Calculated properties

non-crystalline SiO<sub>2</sub> carrying 4.1 OH per nm² of surface, C atom (in a molecule with no bond to the surface; bonded to H, 2 C and Ru; C-C 1.43 to 1.52 Å, C-Ru 2.18 Å; one of 4 alike) of intact adsorbed (benzene)(1,3-cyclohexadiene)ruthenium, 0.69 nm⁻² coverage / PBEsol ΔSCF on r2SCAN+rVV10 geometries (remark: its lab check passed, but had no case like this; one small patch, and a learned potential made the glass; the surface is metastable, as it has a lower form) / core-level C 1s binding energy (from the vacuum level of the adsorbate-free surface, calibrated to one measured line): 289.47 eV
pristine (001) facet of C54-type TiSi<sub>2</sub>, C atom (bonded to 2 H, N and C; one of 4 alike) of intact adsorbed SiH2(NEt2)2, 0.64 nm⁻² coverage / RPBE ΔSCF on r2SCAN+rVV10 geometries (remark: its lab check passed, but had no case like this; the thin slab distorts; the surface is metastable, as it has a lower form; partly dissociated, with a bond stretched by over 18%) / core-level C 1s binding energy (from the Fermi level, calibrated to one measured line): 285.56 eV
clean NiSi(010) surface (indexed in Pnma with b as the shortest axis), C atom (bonded to 3 H and O) of intact adsorbed MeOH, 0.89 nm⁻² coverage / r2SCAN ΔSCF on r2SCAN+rVV10 geometries (remark: its lab check passed, but had no case like this; the thin slab distorts; the surface is metastable, as it has a lower form) / core-level C 1s binding energy (from the Fermi level, calibrated to one measured line): 287.05 eV
hydroxylated monoclinic HfO<sub>2</sub>(-111) surface (2.3 terminal OH/nm², 2.3 bridging OH/nm²), C atom (in C7H11HfN; bonded to 3 H and N; one of 2 alike) of the adsorbed product of the step O-H* + O-Hf(C5H5)(NMe2)2* → (O)2Hf(C5H5)(NMe2)* + HNMe2 (earlier: HfCp(NMe2)3 binds at O-H and loses NMe2 as HNMe2), 0.76 nm⁻² coverage / r2SCAN ΔSCF on r2SCAN+rVV10 geometries (remark: its lab check passed, but had no case like this; the product may have lower forms) / core-level C 1s binding energy (from the vacuum level of the adsorbate-free surface, calibrated to one measured line): 290.37 eV
Ru(0001) (clean surface), C atom (in C2H6Al; bonded to 3 H and Al, and to Ru of the surface) of the adsorbed product of the step AlMe3 → AlMe2* + Me*, 0.99 nm⁻² coverage / RPBE ΔSCF on r2SCAN+rVV10 geometries (remark: its lab check passed, but had no case like this; the product may have lower forms) / core-level C 1s binding energy (from the Fermi level, calibrated to one measured line): 283.63 eV
bare Si(100), with buckled dimers (p(2×2)), C atom (bonded to 2 H, C and Ga; C-C 1.53 Å, C-Ga 2.00 Å; one of 2 alike) of intact adsorbed GaEt3, coverage 0.85 per nm² / HSE06 ΔSCF on r2SCAN+rVV10 geometries (remark: its lab check passed, but had no case like this; at best metastable, as a reacted form is lower) / core-level C 1s binding energy (from the vacuum level of the adsorbate-free surface, calibrated to one measured line): 288.02 eV
pristine anatase TiO<sub>2</sub>(101), C atom (bonded to 3 H and O) of intact adsorbed MeOH, 0.86 nm⁻² coverage / PBEsol ΔSCF on r2SCAN+rVV10 geometries / core-level C 1s binding energy (from the vacuum level of the adsorbate-free surface, calibrated to one measured line): 292.19 eV
Rh(111) (clean surface), C atom (bonded to 3 H and N) of intact adsorbed MeNH2, 1.01 nm⁻² coverage / PBEsol ΔSCF on r2SCAN+rVV10 geometries (remark: its lab check passed, but had no case like this) / core-level C 1s binding energy (from the Fermi level, calibrated to one measured line): 285.55 eV
clean α-Al<sub>2</sub>O<sub>3</sub>(0001) slab, C atom (bonded to 2 H, C and Zn, and to Al of the surface; C-C 1.54 Å, C-Zn 2.02 Å, C-surface Al 2.31 Å) of intact adsorbed ZnEt2, 0.73 nm⁻² coverage / HSE06 ΔSCF on r2SCAN+rVV10 geometries (remark: its lab check passed, but had no case like this; at best metastable, as a reacted form is lower) / core-level C 1s binding energy (from the vacuum level of the adsorbate-free surface, calibrated to one measured line): 290.09 eV
Mo(110) (clean surface), C atom (bonded to 3 H and In; one of 2 alike) of intact adsorbed InMe3, 0.89 nm⁻² coverage / PBEsol ΔSCF on r2SCAN+rVV10 geometries (remark: its lab check passed, but had no case like this; partly dissociated, with a bond stretched by over 18%; at best metastable, as a reacted form is lower) / core-level C 1s binding energy (from the Fermi level, calibrated to one measured line): 283.06 eV
clean (110) surface of RuAl, C atom (bonded to 3 H and Si; one of 4 alike) of intact adsorbed SiMe4, 1.00 nm⁻² coverage / PBEsol ΔSCF on r2SCAN+rVV10 geometries (remark: its lab check passed, but had no case like this; the hole is probably overscreened in this small cell; a charge-transfer final state, so the main line may lie higher) / core-level C 1s binding energy (from the Fermi level, calibrated to one measured line): 284.84 eV
gaseous trimethyl(pyrrolidino)silane (SiMe3(NC4H8)), C atom (bonded to 2 H, N and C; one of 2 alike), free molecule / RPBE ΔSCF on r2SCAN+rVV10 geometries / core-level C 1s binding energy (from the vacuum level, calibrated to one measured line): 290.94 eV / core-level C 1s binding-energy shift (relative to C bonded to 4 H in gaseous CH4): 0.10 eV
bare (0001) β-Si<sub>3</sub>N<sub>4</sub>, C atom (bonded to 3 H and In; one of 2 alike) of intact adsorbed InMe3, 0.67 nm⁻² coverage / r2SCAN ΔSCF on r2SCAN+rVV10 geometries (remark: its lab check passed, but had no case like this; the surface is metastable, as it has a lower form; partly dissociated, with a bond stretched by over 18%; at best metastable, as a reacted form is lower) / core-level C 1s binding energy (from the vacuum level of the adsorbate-free surface, calibrated to one measured line): 289.41 eV
W(110) (clean surface), C atom (in CH3; bonded to 3 H, and to 3 W of the surface) of reacted Pt(MeCp)Me3 (split into C8H13Pt (on W) and CH3 (on W)), 0.88 nm⁻² coverage / RPBE ΔSCF on r2SCAN+rVV10 geometries (remark: its lab check passed, but had no case like this; other products may be lower) / core-level C 1s binding energy (from the Fermi level, calibrated to one measured line): 284.20 eV
hydroxylated (-111) surface of monoclinic ZrO<sub>2</sub> with 4.5 bridging OH groups per nm², C atom (bonded to O and 2 C, and to O of the surface) of intact adsorbed acetylacetone (enol), 0.75 nm⁻² coverage / HSE06 ΔSCF on r2SCAN+rVV10 geometries (remark: its lab check passed, but had no case like this; at best metastable, as a reacted form is lower; a bond of the surface opens) / core-level C 1s binding energy (from the vacuum level of the adsorbate-free surface, calibrated to one measured line): 293.06 eV
gaseous pentakis(dimethylamido)tantalum (Ta(NMe2)5), C atom (bonded to 3 H and N; one of 10 alike), free molecule / RPBE ΔSCF on r2SCAN+rVV10 geometries (remark: its lab check passed, but lacked some of these elements) / core-level C 1s binding energy (from the vacuum level, calibrated to one measured line): 290.56 eV / core-level C 1s binding-energy shift (relative to C bonded to 4 H in gaseous CH4): -0.28 eV
Ge(100)-2×1 surface saturated with H–Ge–Ge–OH dimers, all oriented the same way within a row, C atom (in C3H9Si; bonded to 3 H and Si; one of 3 alike) of the adsorbed product of the step O-H* + SiMe3(NMe2) → O-SiMe3* + HNMe2, 0.78 nm⁻² coverage / r2SCAN ΔSCF on r2SCAN+rVV10 geometries (remark: its lab check passed, but had no case like this; the product may have lower forms) / core-level C 1s binding energy (from the vacuum level of the adsorbate-free surface, calibrated to one measured line): 288.53 eV
gaseous dichlorobis(cyclopentadienyl)hafnium (HfCp2Cl2), C atom (bonded to H, 2 C and Hf; one of 10 alike), free molecule / r2SCAN ΔSCF on r2SCAN+rVV10 geometries (remark: its lab check passed, but lacked some of these elements) / core-level C 1s binding energy (from the vacuum level, calibrated to one measured line): 290.55 eV / core-level C 1s binding-energy shift (relative to C bonded to 4 H in gaseous CH4): -0.30 eV / initial-state part of the C 1s shift (relative to C bonded to 4 H in gaseous CH4): 1.33 eV / final-state (screening) part of the C 1s shift (relative to C bonded to 4 H in gaseous CH4): -1.63 eV
bare (010) β-Ga<sub>2</sub>O<sub>3</sub>, C atom (in C5HF6O2; bonded to O and 2 C) of reacted hexafluoroacetylacetone (enol) (split into C5HF6O2 (on Ga and O) and H (on O)), 0.73 nm⁻² coverage / HSE06 ΔSCF on r2SCAN+rVV10 geometries (remark: its lab check passed, but had no case like this; the surface is metastable, as it has a lower form; other products may be lower; less sure, as electrons probably drifted into a level that the hole pulls down) / core-level C 1s binding energy (from the vacuum level of the adsorbate-free surface, calibrated to one measured line): 293.80 eV
bare diamond(100), with symmetric dimers (2×1), surface C atom (bonded to 3 C; level with the surface's top heavy atom; one of 16 alike) / r2SCAN ΔSCF on r2SCAN+rVV10 geometries (remark: less sure, as electrons probably drifted into a level that the hole pulls down) / core-level C 1s binding energy (from the vacuum level, calibrated to one measured line): 289.79 eV / core-level C 1s binding-energy shift (relative to the substrate's own line): -1.16 eV / final-state (screening) part of the C 1s shift (relative to the substrate's own line): -0.39 eV
adsorbate-free (111) surface of CoSi<sub>2</sub> with Si/Co/Si as its top three atomic layers, C atom (bonded to O and 2 C, and to Si of the surface) of intact adsorbed acetone, 0.91 nm⁻² coverage / r2SCAN ΔSCF on r2SCAN+rVV10 geometries (remark: its lab check passed, but had no case like this; a bond of the surface opens) / core-level C 1s binding energy (from the Fermi level, calibrated to one measured line): 285.06 eV
Ir(111), with a quarter layer of O in fcc hollows (2×2), C atom (bonded to 3 H and Si; one of 3 alike) of intact adsorbed SiHMe3, coverage 0.98 per nm² / r2SCAN ΔSCF on r2SCAN+rVV10 geometries (remark: its lab check passed, but had no case like this; at best metastable, as a reacted form is lower) / core-level C 1s binding energy (from the Fermi level, calibrated to one measured line): 283.80 eV
gaseous (ethyldimethylamine)trihydridoaluminium (AlH3(NEtMe2)), C atom (bonded to 3 H and N; one of 2 alike), free molecule / RPBE ΔSCF on r2SCAN+rVV10 geometries (remark: its lab check passed, but lacked some of these elements) / core-level C 1s binding energy (from the vacuum level, calibrated to one measured line): 291.89 eV / core-level C 1s binding-energy shift (relative to C bonded to 4 H in gaseous CH4): 1.05 eV